cinnabar-type HgSe (P3221) by r2SCAN+rVV10 → electrons per atom (filled shells, Hg 5d) 9.9, band centre from the valence band top (filled shells, Hg 5d) -6.58 eV, electrons per atom (filled shells, Se 4p) 4.9, band centre from the valence band top (filled shells, Se 4p) -2.39 eV
triclinic C18H12AuS12 (P-1) by r2SCAN+rVV10 → plasma frequency 0.97 eV, rms Fermi velocity 1.80 ×10⁵ m/s, resistivity times mean free path 102 ×10⁻¹⁶ Ω m², lowest plasma frequency 0.53 eV, highest plasma frequency 1.39 eV, resistivity times mean free path along best axis 53.1 ×10⁻¹⁶ Ω m²
Ca6MgNi (R-3m) by r2SCAN → mean Bader basin volume (Ca) 26.8 Å³, mean Bader basin volume (Mg) 77.5 Å³, mean Bader basin volume (Ni) 55.8 Å³
cubic Ba4CrSn3O12 (barium chromium tin oxide) (Im-3m) by r2SCAN+U → electron density of states mass 5.7 m_e, effective density of conduction states at 300 K 3.4e+20 per cm³, distance to the next conduction band of its spin 1.78 eV, distance to the conduction bottom of the other spin 1.72 eV, hole mass 3.5 m_e, hole density of states mass 3.4 m_e
tetragonal Nb-Pd-Cu compound NbPd2Cu (I4/mmm) by r2SCAN → net magnetic moment 0.04 μB per atom
LaFeF6 (Fm-3m) by HSE06 → theoretical band gap 5.49 eV
monoclinic RbMgSnTe3 (rubidium magnesium tin telluride) (P21/m) by r2SCAN+rVV10 → volume 36.5 Å³ per atom
α-ThCl4 by r2SCAN+rVV10 → bulk modulus 31 GPa
Chevrel phase LiMo6Se8 (R-3) by r2SCAN → colour CIELAB (L*) 70, colour CIELAB (a*) -1, colour CIELAB (b*) 4, colour CIELAB (C*) 4
tetragonal Sc2FeIr5B2 (scandium iron iridium boride) (P4/mbm) by r2SCAN → formation energy -0.81 eV per atom
TiNbAl2 (P4/mmm) by r2SCAN → states at the Fermi level 0.52 per eV per atom
rhombohedral Li3Pu3SnS8 (lithium plutonium tin sulfide) (R-3m) by r2SCAN → states at the Fermi level per eV per atom of its element (Pu 6d) 0.028, states at the Fermi level per eV per atom of its element (Pu 5f) 0.99, states at the Fermi level per eV per atom of its element (Sn 5s) 0.053, states at the Fermi level per eV per atom of its element (Sn 5p) 0.002, states at the Fermi level per eV per atom of its element (S 3p) 0.015